Computed values

triclinic Nd(NH₂SO₃)₃·2H₂O (space group P1̄, triclinic) / r²SCAN+rVV10 shifted to the HSE06 gap / long-wavelength index of refraction 1.60 / ε∞ 2.57 / refractive index at 589 nm 1.62 / zero-frequency electronic birefringence Δn(0) 0.026 / 589 nm birefringence 0.027 / Abbe number Vd 76
K3Pr2AcO6 (space group C2/m) / r2SCAN (remark: 4f levels left out) / ΔE_hull 3 meV/atom / density 5.31 g cm⁻³ / formation energy per atom including spin-orbit coupling -2.770 eV atom⁻¹
tetragonal Sc₄RhPt₃ (space group P4/mmm, tetragonal) / r2SCAN / plasma energy 6.60 eV / Fermi velocity vF (rms) 7.45 ×10⁵ m/s / product of electrical resistivity ρ and carrier mean free path λ 8.72 ×10⁻¹⁶ Ω m² / lowest plasma frequency ωp 6.58 eV / Drude plasma energy (maximum over directions) 6.64 eV / figure of merit ρλ along the optimal transport axis 8.52 ×10⁻¹⁶ Ω m²
BaSnBi (space group Cmcm) / r²SCAN+rVV10 / Bi 6s electron count per atom (filled states) 1.8 / mean energy of the filled bismuth 6s states measured from the Fermi level -10.55 eV / Bi 6p electron count per atom (filled states) 4.0 / mean energy of the filled bismuth 6p states measured from the Fermi level -1.89 eV
orthorhombic RbHg₂BSe₄ (space group I222, orthorhombic) / r²SCAN+rVV10 / ΔHf -0.49 eV atom⁻¹
cubic Nb₆RuIr (space group Pm3̄, cubic), Mössbauer hyperfine parameters of 99Ru / r2SCAN / Ru isomer shift δ (vs. Ru metal) 0.15 mm/s / e²qQ for Ru 0.00 mm/s
monoclinic AgZnGa (space group C2/m, monoclinic) / r2SCAN / principal component of the electric field gradient at the gallium site -4.01 ×10²¹ V/m² / EFG asymmetry parameter η at the Ga site 0.00 / Ga NQCC (absolute value) 16.6 MHz / position of the highest-frequency peak in the gallium NQR spectrum 8.28 MHz
monoclinic Yb₂Ti₂O₅Se₂ (space group C2/m, monoclinic) / r2SCAN / net spin moment 0.00 μ_B/atom